r2SCAN meta-GGA run on V-Mn-Co-Ga compound V2Mn5Co2Ga3 (space group Immm) finished: enthalpy of formation = -0.26 eV atom⁻¹